- tetragonal AgSc$_2$CSn (P4/mmm): r2SCAN elastic constant C33 176.9 GPa, elastic constant C44 48.36 GPa, Poisson's ratio (Hill average) 0.260, longitudinal speed of sound in a polycrystal 5.477 km/s, transverse speed of sound in a polycrystal 3.120 km/s, elastic Debye temperature 393.4 K
- rhombohedral CdRh$_3$La$_2$ (R$\bar{3}$m): HSE06 elastic constant C33 222.4 GPa, elastic constant C44 26.90 GPa, Poisson's ratio (Hill average) 0.349, longitudinal speed of sound in a polycrystal 3.918 km/s, transverse speed of sound in a polycrystal 1.888 km/s, elastic Debye temperature 231.9 K
- rhombohedral CdMgZn$_2$Ca$_2$Ba (R3m): r2SCAN elastic constant C33 23.31 GPa, elastic constant C44 10.31 GPa, Poisson's ratio (Hill average) 0.319, longitudinal speed of sound in a polycrystal 3.185 km/s, transverse speed of sound in a polycrystal 1.642 km/s, elastic Debye temperature 174.6 K
- trigonal WTiS$_2$Se$_2$ (P$\bar{3}$m1): rev-vdW-DF2 elastic constant C33 54.64 GPa, elastic constant C44 19.82 GPa, Poisson's ratio (Hill average) 0.210
- CoCN2 (P63/mmc): PBEsol elastic constant C33 592.5 GPa, elastic constant C44 58.39 GPa, Poisson's ratio (Hill average) 0.332, longitudinal speed of sound in a polycrystal 7.725 km/s, transverse speed of sound in a polycrystal 3.876 km/s, elastic Debye temperature 632.8 K
- Ag6Cu (R-3): r2SCAN elastic constant C33 170.8 GPa, elastic constant C44 24.86 GPa, Poisson's ratio (Hill average) 0.382, longitudinal speed of sound in a polycrystal 3.785 km/s, transverse speed of sound in a polycrystal 1.657 km/s, elastic Debye temperature 218.8 K
- tetragonal Tl$_2$HCl (P4/mmm): PBEsol elastic constant C33 60.60 GPa, elastic constant C44 2.45 GPa, Poisson's ratio (Hill average) 0.354
- tetragonal W$_4$Al (I4/m): PBEsol elastic constant C33 427.2 GPa, elastic constant C44 157.0 GPa, Poisson's ratio (Hill average) 0.291, longitudinal speed of sound in a polycrystal 5.194 km/s, transverse speed of sound in a polycrystal 2.822 km/s, elastic Debye temperature 376.2 K
- Sc6CuAuAl4 (I4/mmm): HSE06 elastic constant C33 114.5 GPa, elastic constant C44 80.64 GPa, Poisson's ratio (Hill average) 0.261, longitudinal speed of sound in a polycrystal 5.748 km/s, transverse speed of sound in a polycrystal 3.270 km/s, elastic Debye temperature 405.3 K
- tetragonal Ga$_2$CuRh$_2$MnTi$_2$ (P$\bar{4}$m2): HSE06 elastic constant C33 269.7 GPa, elastic constant C44 114.7 GPa, Poisson's ratio (Hill average) 0.291, longitudinal speed of sound in a polycrystal 6.092 km/s, transverse speed of sound in a polycrystal 3.309 km/s, elastic Debye temperature 462.2 K
- tetragonal InCd$_2$Rh$_3$ (P4/mmm): r2SCAN elastic constant C33 203.8 GPa, elastic constant C44 96.07 GPa, Poisson's ratio (Hill average) 0.319, longitudinal speed of sound in a polycrystal 4.725 km/s, transverse speed of sound in a polycrystal 2.438 km/s, elastic Debye temperature 320.6 K
- trigonal RaP$_2$O$_6$ (P$\bar{3}$1m), fixed RaAs$_2$O$_6$ cell: PBEsol elastic constant C33 130.2 GPa, elastic constant C44 38.40 GPa, Poisson's ratio (Hill average) 0.175, longitudinal speed of sound in a polycrystal 5.348 km/s, transverse speed of sound in a polycrystal 3.358 km/s, elastic Debye temperature 455.9 K
- rhombohedral ScAgSeTe (R3m): PBEsol elastic constant C33 53.66 GPa, elastic constant C44 26.39 GPa, Poisson's ratio (Hill average) 0.400, longitudinal speed of sound in a polycrystal 3.404 km/s, transverse speed of sound in a polycrystal 1.392 km/s, elastic Debye temperature 162.0 K
- tetragonal W$_2$LaSiGeC (P4mm), fixed LaCr$_2$SiGeC cell: PBEsol elastic constant C33 386.9 GPa, elastic constant C44 122.1 GPa, Poisson's ratio (Hill average) 0.290, longitudinal speed of sound in a polycrystal 6.466 km/s, transverse speed of sound in a polycrystal 3.519 km/s, elastic Debye temperature 479.9 K
- TiWS3Se (R3m): r2SCAN+D3(BJ) elastic constant C33 49.95 GPa, elastic constant C44 12.66 GPa, Poisson's ratio (Hill average) 0.246
- Ba2CoLiN (P4/mmm): PBEsol elastic constant C33 224.6 GPa, elastic constant C44 18.45 GPa, Poisson's ratio (Hill average) 0.274, longitudinal speed of sound in a polycrystal 4.130 km/s, transverse speed of sound in a polycrystal 2.305 km/s, elastic Debye temperature 267.9 K
- rhombohedral Au$_3$Na$_2$CsSb$_2$ (R$\bar{3}$m): WC elastic constant C33 31.30 GPa, elastic constant C44 22.23 GPa, Poisson's ratio (Hill average) 0.278, longitudinal speed of sound in a polycrystal 2.435 km/s, transverse speed of sound in a polycrystal 1.351 km/s, elastic Debye temperature 148.2 K
- tetragonal GeSi$_5$C$_6$ (P$\bar{4}$m2), fixed SnSi$_5$C$_6$ cell: GFN1-xTB (tight binding) elastic constant C33 313.7 GPa, elastic constant C44 165.9 GPa, Poisson's ratio (Hill average) 0.216, longitudinal speed of sound in a polycrystal 10.31 km/s, transverse speed of sound in a polycrystal 6.208 km/s, elastic Debye temperature 903.1 K
- tetragonal MgCaRb$_2$As$_2$ (P$\bar{4}$m2): r2SCAN elastic constant C33 38.99 GPa, elastic constant C44 9.49 GPa, Poisson's ratio (Hill average) 0.260, longitudinal speed of sound in a polycrystal 3.678 km/s, transverse speed of sound in a polycrystal 2.094 km/s, elastic Debye temperature 218.9 K
- tetragonal W$_5$Ta$_4$ (I4/mmm): PBEsol elastic constant C33 439.5 GPa, elastic constant C44 91.08 GPa, Poisson's ratio (Hill average) 0.335, longitudinal speed of sound in a polycrystal 4.656 km/s, transverse speed of sound in a polycrystal 2.320 km/s, elastic Debye temperature 304.9 K
- trigonal Sn$_2$ZrS$_6$ (P$\bar{3}$m1): rev-vdW-DF2 elastic constant C33 32.07 GPa, elastic constant C44 10.35 GPa, Poisson's ratio (Hill average) 0.232, hole mass (harmonic mean over directions) 0.816 m_e
- trigonal HfTa$_2$Ge$_3$C$_6$ (P3m1): r2SCAN elastic constant C33 348.9 GPa, elastic constant C44 45.43 GPa, Poisson's ratio (Hill average) 0.308, longitudinal speed of sound in a polycrystal 5.778 km/s, transverse speed of sound in a polycrystal 3.043 km/s, elastic Debye temperature 426.3 K
- Pt2Pb5 (R-3m): HSE06 elastic constant C33 76.64 GPa, elastic constant C44 26.80 GPa, Poisson's ratio (Hill average) 0.370, longitudinal speed of sound in a polycrystal 2.700 km/s, transverse speed of sound in a polycrystal 1.225 km/s, elastic Debye temperature 137.5 K
- rhombohedral ScCsSSe (R3m): HSE06 elastic constant C33 97.20 GPa, elastic constant C44 26.55 GPa, Poisson's ratio (Hill average) 0.244, longitudinal speed of sound in a polycrystal 4.353 km/s, transverse speed of sound in a polycrystal 2.533 km/s, elastic Debye temperature 277.2 K
- tetragonal BiSrCs (P4/nmm): LDA elastic constant C33 28.37 GPa, elastic constant C44 4.21 GPa, Poisson's ratio (Hill average) 0.314, longitudinal speed of sound in a polycrystal 2.266 km/s, transverse speed of sound in a polycrystal 1.180 km/s, elastic Debye temperature 109.8 K
- trigonal Sn$_7$Nb$_{10}$ (P$\bar{3}$1m): r2SCAN elastic constant C33 224.1 GPa, elastic constant C44 48.57 GPa, Poisson's ratio (Hill average) 0.338, longitudinal speed of sound in a polycrystal 5.116 km/s, transverse speed of sound in a polycrystal 2.533 km/s, elastic Debye temperature 313.8 K
- hexagonal ordered Cs$_2$KSb$_{0.5}$P$_{0.5}$ (P$\bar{6}$m2): r2SCAN elastic constant C33 21.97 GPa, elastic constant C44 5.01 GPa, Poisson's ratio (Hill average) 0.294, longitudinal speed of sound in a polycrystal 2.412 km/s, transverse speed of sound in a polycrystal 1.302 km/s, elastic Debye temperature 120.2 K
- tetragonal Cr$_7$Ta (I4/mmm), at p = 6 GPa: HSE06 elastic constant C33 552.4 GPa, elastic constant C44 98.41 GPa, Poisson's ratio (Hill average) 0.311, longitudinal speed of sound in a polycrystal 6.980 km/s, transverse speed of sound in a polycrystal 3.657 km/s, elastic Debye temperature 535.7 K
- rhombohedral InScCu$_2$O$_4$ (R$\bar{3}$m): HSE06 elastic constant C33 365.1 GPa, elastic constant C44 20.13 GPa, Poisson's ratio (Hill average) 0.356, longitudinal speed of sound in a polycrystal 6.080 km/s, transverse speed of sound in a polycrystal 2.878 km/s, elastic Debye temperature 407.4 K
- trigonal Al$_2$Ca$_2$Se$_5$ (P$\bar{3}$m1): HSE06+D3 elastic constant C33 35.53 GPa, elastic constant C44 10.29 GPa, Poisson's ratio (Hill average) 0.266
- Ta2CSeTe (P3m1): rev-vdW-DF2 elastic constant C33 70.25 GPa, elastic constant C44 25.99 GPa, Poisson's ratio (Hill average) 0.195
- rhombohedral IrAg$_2$I$_6$ (R$\bar{3}$): r2SCAN+D3(BJ) elastic constant C33 22.53 GPa, elastic constant C44 4.76 GPa, Poisson's ratio (Hill average) 0.348